Mo(110)-(2×1) with 0.5 ML of O in threefold hollow sites, C atom (in C3H7O; bonded to 3 H and C; one of 2 alike) of reacted Ti(OiPr)4 (split into C9H21O3Ti (on Mo and O) and C3H7O (on Mo)), coverage 0.55 per nm² | RPBE ΔSCF on r²SCAN+rVV10 geometries (remark: not checked against measurements; other products may be lower) | core-level C 1s binding-energy shift (relative to C bonded to 3 H and C in gaseous Ti(OiPr)4, after adding the adsorbate-free surface's work function): -0.37 eV
ruthenium monoaluminide (RuAl) (space group Pm-3m), random distribution of Ti on the Al sublattice, 11.8 per 100 lattice sites, or 24% of the Al sites | DFT (PBEsol) | typical Ti–Ti NN distance: 3.05 Å | typical distance d(Ti–Al) to the closest Al atom: 2.96 Å | typical distance d(Ti–Ru) to the closest Ru atom: 2.58 Å | typical Al–Al NN distance: 2.98 Å | typical distance d(Al–Ru) to the closest Ru atom: 2.58 Å | typical Ru–Ru NN distance: 2.97 Å
otherwise H-covered diamond(110), reaction BH3(g) → BH2* + H* (dissociative adsorption) at two bonded surface atoms (bare C and bare C), 1.07 nm² cell | transition-state theory on rev-vdW-DF2//r²SCAN+rVV10 (remark: r2SCAN+rVV10 missed its lab check on barriers) | log10 k (s⁻¹) for barrier crossing from the adsorbed state, 700 °C: 12.2 | log10 k (s⁻¹) for barrier crossing from the adsorbed state, 900 °C: 12.3 | log10 k (s⁻¹) for barrier crossing from the adsorbed state, 1100 °C: 12.3
normal Si-O bond in the near-interface region of SiO₂ on Si-strained Si₀.₅Ge₀.₅(001), 0.8 Å into the amorphous SiO2 from interface 1, total charge 0, reaction: Si-O + HF → Si-F + H-O | RPBE + transition-state theory with a kT/h prefactor (remark: one path at one site in one model; an end point may not be fully relaxed; not checked against measurements) | log10 of the zero-point-energy-corrected forward reaction frequency in Hz (s⁻¹) at 125 °C: -6.9 | log10 of the zero-point-energy-corrected forward reaction frequency in Hz (s⁻¹) at 400 °C: 1.4 | log10 kr (s⁻¹, ZPE-corrected, T = 125 °C): 9.9 | log10 kr (s⁻¹, ZPE-corrected, T = 400 °C): 11.4
platinum dialuminide (PtAl₂) (space group Fm-3m), fluorite-type structure, under a constant hydrostatic tension of 2 GPa, in tension along [111], other stresses relaxed, stress and strain counted from the hydrostatic state | r2SCAN meta-GGA | true stress at 1% tensile strain: 1.33 GPa | true stress at 2.5% tensile strain: 3.10 GPa | true stress at 5% tensile strain: 6.06 GPa | true stress at 7.5% tensile strain: 8.70 GPa | true stress at 10% tensile strain: 10.8 GPa | true stress at 12.5% tensile strain: 12.2 GPa
a-InGaZnO₄ (low density, 5.24 g/cc), H atom (neighbours Ga at 1.62 Å (which has 3 O), Zn at 1.81 Å (3 O); nearest O at 2.68 and 2.83 Å) at an O vacancy holding one H (charge 0; as H on metal; the missing O was bonded to 2 Ga and 1 Zn; nearest metals Zn at 1.8 Å, Ga at 2.0 Å, Ga at 2.8 Å, Ga at 3.7 Å and Ga at 4.0 Å) | LAK on r²SCAN geometries (remark: a learned potential made the glass; this form is never the stable one in HSE06) | s-orbital spin population in the atom's PAW sphere: 0.002 electrons
magnesium monoxide (MgO) (space group Fm-3m), defect pair of Li on the Mg site and N on the O site, charge -1, spin 1/2, about C4v symmetry, nucleus: O with 5 Mg at 2.04 to 2.08 Å and 1 Li at 2.17 Å, 3.03 Å from the atom with the most spin, mean of 4 alike | HSE06 hybrid DFT | site-projected net spin of p character (PAW sphere): 0.012 electrons
wurtzite aluminium nitride, defect pair of Si on the Al site and Zr on the Al site, charge 0, spin 1, about C1 symmetry, nucleus: Al with 4 N at 1.83 to 1.90 Å, 3.21 Å from the atom with the most spin | HSE06 hybrid DFT (remark: the isotropic part lacks core polarization) | a_iso(²⁷Al): 14.1 MHz | ²⁷Al anisotropic hyperfine constant b (A∥ = a + 2b): 0.77 MHz